Formula  Space group  Theory  E_form [eV atom⁻¹]
V2NiSi2  C2/m  r2SCAN meta-GGA  -0.51
Ti4RuIr3  Fmmm  r2SCAN meta-GGA  -0.88
Ba2Ag2CuMgF14  C2/c, No. 15  r2SCAN meta-GGA  -2.58
yttrium platinum indium germanide (Y3PtIn3Ge2)  P-62m, No. 189  r2SCAN meta-GGA  -0.85
CsAgPmCl5  C2/c  r2SCAN+rVV10  -2.08
intermetallic Mg2Pd3Sn  P-3m1, No. 164  r2SCAN meta-GGA  -0.69
CsTlHg2Se4  I222  r2SCAN+rVV10  -0.53
Sr3Sc2O5Te  P4/mmm, No. 123  r2SCAN meta-GGA  -3.22